DFT results

When Fe2Co2NiPd [P3m1] (2 + 2 superlattice) is calculated with DFT-PBEsol, the density is 9.479 g/cm³, the avg. NN distance rNN is 2.478 Å, the lattice parameter a is 2.548 Å, the unit-cell edge length c is 24.59 Å, the average distance between Ni and its 12 nearest neighbours is 2.507 Å and the average distance between Pd and its 12 nearest neighbours is 2.594 Å.

When hexagonal NiSn [P63/mmc] is calculated with DFT-r2SCAN, the density is 8.663 g/cm³, the avg. NN distance rNN is 2.563 Å, the lattice parameter a is 3.946 Å, the unit-cell edge length c is 5.043 Å and the average distance between Sn and its 6 nearest neighbours is 2.604 Å. Experimentally, it has a = 4.048, c = 5.123 Å (NiAs type, 298 K).

When hexagonal close-packed Pd is calculated with DFT-PBEsol, the density is 12.11 g/cm³, the avg. NN distance rNN is 2.720 Å, the lattice parameter a is 2.720 Å, the unit-cell edge length c is 4.556 Å and the average distance between Pd and its 12 nearest neighbours is 2.744 Å. Experiment gives Pd (cubic, Fm-3m) a density of 12 g/cm³ (293 K).

When tetragonal Mn2NiCuBi2 [P-4m2] is calculated with DFT-PBEsol, the density is 9.619 g/cm³, the avg. NN distance rNN is 2.611 Å, the lattice parameter a is 4.284 Å, the unit-cell edge length c is 6.116 Å and the average distance between Bi and its 10 nearest neighbours is 2.876 Å.

We ran DFT-PBEsol on Ag2Cu2NiPdSn2 [Pm] (3 + 3 superlattice) and found that its density is 10.10 g/cm³, its avg. NN distance rNN is 2.689 Å, its lattice parameter a is 5.516 Å, its cell length b is 4.463 Å, its unit-cell edge length c is 14.95 Å and its ∠(a, c) of the conventional cell is 91.32 deg.

When rhombohedral SnPbZrRuO6 [R3m] (superlattice with 2/2 periodicity) is calculated with DFT-PBE, the density is 7.396 g/cm³, the avg. NN distance rNN is 2.098 Å, the lattice parameter a is 5.762 Å, the unit-cell edge length c is 28.78 Å, the average distance between Pb and its 3 nearest neighbours is 2.551 Å and the average distance between Sn and its 3 nearest neighbours is 2.366 Å.

When trigonal ordered MnNiSe0.5S0.5Te [P3m1] (superlattice with 1/1 periodicity) is calculated with DFT-PBE (remark: doubtful), the density is 6.740 g/cm³, the avg. NN distance rNN is 2.583 Å, the lattice parameter a is 3.812 Å, the unit-cell edge length c is 11.62 Å, the average distance between Se and its 6 nearest neighbours is 2.596 Å and the average distance between S and its 6 nearest neighbours is 2.553 Å.

We ran PBE+D3(BJ) on HfZrSSeTe2 [P3m1] (2 + 2 superlattice) and found that its density is 6.791 g/cm³, its avg. NN distance rNN is 2.698 Å, its lattice parameter a is 3.778 Å, its unit-cell edge length c is 25.16 Å, its average distance between Hf and its 3 nearest neighbours is 2.595 Å and its average distance between Zr and its 3 nearest neighbours is 2.606 Å.